{"formula": "ZrV2H4", "sg": "I41/a", "xc": "MACE-MPA-0 (machine-learned potential)", "formation enthalpy [eV per atom]": -0.42}
{"formula": "ordered W₀.₅Mo₀.₅S₂", "case": "2D sheet", "xc": "DFT-r2SCAN", "remark": "doubtful: it includes the strain energy of another functional's geometry", "formation enthalpy [eV per atom]": -0.75}
{"formula": "BaMoSe4", "sg": "I41/a", "xc": "DFT (LDA)", "remark": "doubtful: it includes the strain energy of another functional's geometry", "formation enthalpy [eV per atom]": -0.75}
{"formula": "Fe4O5", "sg": "Cmcm", "xc": "DFT-PBEsol", "remark": "not the ground state; doubtful: it includes the strain energy of another functional's geometry", "formation enthalpy [eV per atom]": -1.15}
{"formula": "tetragonal AgTlSe₂", "sg": "I4̄m2", "xc": "DFT-PBEsol", "formation enthalpy [eV per atom]": 0.01}
{"formula": "trigonal BaNa₂S₂", "sg": "P3̄m1", "xc": "PET-OMAD-S+D3(BJ) (machine-learned potential)", "formation enthalpy [eV per atom]": -1.61}
{"formula": "tetragonal Ag₃Se₂", "sg": "P4̄2₁m", "xc": "DFT-r2SCAN", "formation enthalpy [eV per atom]": -0.07}
{"formula": "InGaAsP", "sg": "Pmm2", "xc": "DFT-PBE", "formation enthalpy [eV per atom]": -0.28}
{"formula": "dolomite CaMgC₂O₆", "sg": "R3̄", "xc": "DFT-PBEsol", "formation enthalpy [eV per atom]": -2.26, "measured": "formation enthalpy -2326.3 kJ/mol (dolomite, 298 K)"}
{"formula": "zinc blende CuCl", "xc": "PET-MAD-S 1.6+D3(BJ) (machine-learned potential)", "formation enthalpy [eV per atom]": -0.55, "measured": "formation enthalpy -137.2 kJ/mol"}
{"formula": "cubic CoGe", "sg": "F4̄3m", "xc": "SevenNet-l3i5 (machine-learned potential)", "formation enthalpy [eV per atom]": 0.41}
{"formula": "monoclinic Re₂WMoTe₈", "sg": "Pm", "xc": "optB88-vdW", "formation enthalpy [eV per atom]": 0.01}